* AlN(0001) with 3/4 ML of F (1 ML = one per top-layer Al atom), surface N atom (bonded to Al, and to C of the adsorbate; 0.2 Å below the adsorbate-free surface's top heavy atom) beside reacted CF2 (split into C (on Al and N) and 2 × F (on Al)), coverage = 1.00/nm2: r2SCAN ΔSCF on r2SCAN+rVV10 geometries (remark: its lab check passed, but had no case like this; the slab has an unscreened polarization field; the slab's own field lowers the top's lines by roughly 0.55 eV against the substrate's; other products may be lower) N 1s binding energy (referenced to the vacuum level of the adsorbate-free surface, calibrated to one measured line) 406.15 eV, XPS chemical shift of N 1s from the substrate component 2.82 eV, initial-state contribution to the N 1s core-level shift relative to the substrate peak 1.85 eV
* bare Ni(111), N atom (in C6H18N3Ti; bonded to 2 C and Ti, and to Ni of the surface) of the adsorbed product of the step Ti(NMe2)4 → Ti(NMe2)3* + NMe2*, coverage 1.20 per nm²: PBEsol ΔSCF on r2SCAN+rVV10 geometries (remark: its lab check passed, but had no case like this; the product may have lower forms) N 1s BE (vs. EF, one-point calibration to experiment) 398.47 eV
* pristine Cu(111), N atom (bonded to 2 C and Zr, and to Cu of the surface; one of 3 alike) of intact adsorbed ZrCp(NMe2)3, coverage = 0.67/nm2: RPBE ΔSCF on r2SCAN+rVV10 geometries (remark: its lab check passed, but had no case like this) N 1s BE (vs. EF, one-point calibration to experiment) 398.47 eV
* hydroxylated (1̄11) face of monoclinic-phase HfO₂ bearing 2.3 terminal and 2.3 bridging OH groups per square nanometer, N atom (in C16H41HfN4; bonded to H, 2 C and Hf) of reacted Hf(NEt2)4 (turned into C16H41HfN4 (with H from the slab, on O)), coverage = 0.57/nm2: PBEsol ΔSCF on r2SCAN+rVV10 geometries (remark: its lab check passed, but had no case like this; other products may be lower) N 1s binding energy (referenced to the vacuum level of the adsorbate-free surface, calibrated to one measured line) 404.35 eV
* α-quartz SiO2(10-10) with 7.6 vicinal silanols per nm², N atom (in C5H16NSi, which has no bond to the surface; bonded to H, 2 C and Si; donating an H bond to O) of reacted SiMe3(NMe2) (turned into C5H16NSi (with H from the slab, with no bond to the surface)), coverage 0.76 per nm²: HSE06 ΔSCF on r2SCAN+rVV10 geometries (remark: its lab check passed, but had no case like this; other products may be lower) N 1s binding energy (referenced to the vacuum level of the adsorbate-free surface, calibrated to one measured line) 406.36 eV
* uncovered, distorted (100) face of TaN in its cubic phase, surface N atom (bonded to 2 Ta, and to C of the adsorbate; 0.8 Å above the adsorbate-free surface's top heavy atom) beside reacted CF (split into C (on N and Ta) and F (on Ta)), coverage = 0.65/nm2: r2SCAN ΔSCF on r2SCAN+rVV10 geometries (remark: its lab check passed, but had no case like this; the thin slab distorts; the surface is metastable, as it has a lower form; the slab is probably too thin, so it may be 0.4 eV off; other products may be lower) N 1s BE (vs. EF, one-point calibration to experiment) 397.33 eV, XPS chemical shift of N 1s from the substrate component -1.09 eV, initial-state contribution to the N 1s core-level shift relative to the substrate peak -1.33 eV, N 1s core-level shift from the substrate line (final-state part only) 0.24 eV
* Ge(100)-(2×1) with the dangling bond of every dimer atom saturated by one H, N atom (in C8H24N4Ta; bonded to 2 C and Ta; N-C 1.45 Å, N-Ta 1.97 Å; one of 3 alike) of the adsorbed product of the step Ge-H* + Ta(NMe2)5 → Ge-Ta(NMe2)4* + HNMe2, coverage = 0.78/nm2: HSE06 ΔSCF on r2SCAN+rVV10 geometries (remark: its lab check passed, but had no case like this; the product may have lower forms) N 1s binding energy (referenced to the vacuum level of the adsorbate-free surface, calibrated to one measured line) 403.32 eV
* β-Si₃N₄(0001) surface with 6.0 OH and 6.0 NH groups per nm², surface N atom (bonded to 2 H and 2 Si; donating 2 H bonds to O; 1.3 Å below the adsorbate-free surface's top heavy atom) beside intact adsorbed AlMe2Cl, coverage = 0.67/nm2: HSE06 ΔSCF on r2SCAN+rVV10 geometries (remark: its lab check passed, but had no case like this; the surface is metastable, as it has a lower form; a bond of the surface opens) N 1s binding energy (referenced to the vacuum level of the adsorbate-free surface, calibrated to one measured line) 405.42 eV, XPS chemical shift of N 1s from the substrate component 2.52 eV
* clean (111) facet of bixbyite-structured In₂O₃, N atom (bonded to 2 C and Si, and to In of the surface) of intact adsorbed SiMe3(NMe2), coverage = 0.56/nm2: PBEsol ΔSCF on r2SCAN+rVV10 geometries (remark: its lab check passed, but had no case like this) N 1s binding energy (referenced to the vacuum level of the adsorbate-free surface, calibrated to one measured line) 404.73 eV
* amorphous InGaZnO4 with 6.9 OH per nm², N atom (in C6H18N3Ta; bonded to 2 C and Ta; N-C 1.46 Å, N-Ta 1.94 Å) of the adsorbed product of the step O-H* + O-Ta(NMe2)4* → (O)2Ta(NMe2)3* + HNMe2 (earlier: Ta(NMe2)5 binds at O-H and loses NMe2 as HNMe2), coverage 0.86 per nm²: HSE06 ΔSCF on r2SCAN+rVV10 geometries (remark: its lab check passed, but had no case like this; one small patch, and a learned potential made the glass; the surface is metastable, as it has a lower form; the product may have lower forms) N 1s binding energy (referenced to the vacuum level of the adsorbate-free surface, calibrated to one measured line) 404.05 eV
* TiN(001)/m-HfO₂(010)/TiN(001) stack, N atom (bonded to 5 Ti at 2.10 to 2.18 Å and 1 Hf at 2.17 Å; 3.0 Å from the defect's centre; in the electrode's outer plane) at an N vacancy (in the electrode's outer plane) in a stack: r2SCAN ΔSCF (remark: atoms' shifts narrowly missed their lab check; one small model of the interface; the stack has a lower, rebuilt form) N 1s core-electron binding energy (CEBE) from the Fermi level, with one-line calibration to experiment 397.38 eV, EB(N 1s) − mean EB(N 1s, defect-free electrode interior) 0.35 eV
* monoclinic ZrO₂(1̄11) hydroxylated to 4.5 bridged OH groups/nm², N atom (bonded to 2 C and Hf; one of 2 alike) of intact adsorbed Hf(NMe2)4, coverage = 0.75/nm2: HSE06 ΔSCF on r2SCAN+rVV10 geometries (remark: its lab check passed, but had no case like this; a bond of the surface opens) N 1s binding energy (referenced to the vacuum level of the adsorbate-free surface, calibrated to one measured line) 402.20 eV
* SiO₂ (nitrided) on SiC (4H polytype, polar planes), N atom (bonded to 3 Si at 1.77 to 1.82 Å; 2.9 Å from the defect's centre; 0.9 Å into the 4H-SiC from the interface at the C face (000-1) of 4H-SiC) at interstitial H (charge -1; 0.2 Å into the amorphous SiO2 from the interface at the C face (000-1) of 4H-SiC) in a stack: HSE06 ΔSCF (remark: atoms' shifts narrowly missed their lab check; one small model of the interface; atoms move off their sites) binding-energy separation between the N 1s core level and the 4H-SiC VBM (calibrated with one measured line) 395.91 eV